With PBE0@PBE, we obtain for Cd₂ZnCl₆ (space group P-3m1) (+4.5% [11-20] uniaxial strain, lateral dimensions fixed) a calculated band gap E_g of 5.63 eV. With GFN1-xTB (tight binding), we obtain for Mo4S3Se4Te (space group Cm) (-1.6% uniaxial strain along [010]) a calculated band gap E_g of 0.97 eV.